DFT results

crystal  space group  case  theory  calculated electronic band gap [eV]
GaAlN2  P3m1  P3m1 order with 17% unlike pairs  hybrid DFT (HSE06)  3.95
intermetallic NbWIr6  P-6m2  -1% uniaxial strain along [0001]  rSCAN  0.00